Ba₂SbSe₃ (space group Immm) was studied in r2SCAN+rVV10, where its abs. cross section per particle volume (small sphere in water, 400–700 nm) equals 11 μm²/μm³ and its abs. cross section per particle volume (small sphere in water, 700–1350 nm) equals 11 μm²/μm³. Within r2SCAN+U, Sr₃Fe₂NbO₉ (space group P3̄m1) is found to have an abs. cross section per particle volume (small sphere in water, 400–700 nm) of 5.1 μm²/μm³ and an abs. cross section per particle volume (small sphere in water, 700–1350 nm) of 10 μm²/μm³. YSc₂Au₄Zn (space group R3̄m) was studied in DFT-r2SCAN, where its abs. cross section per particle volume (small sphere in water, 400–700 nm) equals 26 μm²/μm³ and its abs. cross section per particle volume (small sphere in water, 700–1350 nm) equals 4.0 μm²/μm³. CaMg₅ (space group F4̄3m) was studied in DFT-r2SCAN, where its abs. cross section per particle volume (small sphere in water, 400–700 nm) equals 10 μm²/μm³ and its abs. cross section per particle volume (small sphere in water, 700–1350 nm) equals 1.8 μm²/μm³. Within DFT-r2SCAN, Ag3SiS4 (space group Pmn21) is found to have an abs. cross section per particle volume (small sphere in water, 400–700 nm) of 2.6 μm²/μm³ and an abs. cross section per particle volume (small sphere in water, 700–1350 nm) of 14 μm²/μm³. Within DFT-r2SCAN, Sc₈Ti (space group I4/mmm) is found to have an abs. cross section per particle volume (small sphere in water, 400–700 nm) of 22 μm²/μm³ and an abs. cross section per particle volume (small sphere in water, 700–1350 nm) of 7.0 μm²/μm³. ordered CaHf₀.₅Zr₀.₅P₂ (space group P2/m) was studied in DFT-r2SCAN, where its abs. cross section per particle volume (small sphere in water, 400–700 nm) equals 17 μm²/μm³ and its abs. cross section per particle volume (small sphere in water, 700–1350 nm) equals 3.8 μm²/μm³. Within DFT-r2SCAN, chromium diphosphide (space group C2/m) is found to have an abs. cross section per particle volume (small sphere in water, 400–700 nm) of 5.2 μm²/μm³ and an abs. cross section per particle volume (small sphere in water, 700–1350 nm) of 2.4 μm²/μm³. RhPdGe (space group F-43m) was studied in DFT-r2SCAN, where its abs. cross section per particle volume (small sphere in water, 400–700 nm) equals 18 μm²/μm³ and its abs. cross section per particle volume (small sphere in water, 700–1350 nm) equals 6.7 μm²/μm³. Within DFT-r2SCAN, Ag₂MgInS₄ (space group I4̄) is found to have an abs. cross section per particle volume (small sphere in water, 400–700 nm) of 2.8 μm²/μm³ and an abs. cross section per particle volume (small sphere in water, 700–1350 nm) of 12 μm²/μm³. CaV₂Ru₃ (space group P4/mmm) was studied in DFT-r2SCAN, where its abs. cross section per particle volume (small sphere in water, 400–700 nm) equals 8.0 μm²/μm³ and its abs. cross section per particle volume (small sphere in water, 700–1350 nm) equals 3.0 μm²/μm³. Within DFT-r2SCAN, Sc₂BiS (space group R3m) is found to have an abs. cross section per particle volume (small sphere in water, 400–700 nm) of 18 μm²/μm³ and an abs. cross section per particle volume (small sphere in water, 700–1350 nm) of 5.8 μm²/μm³.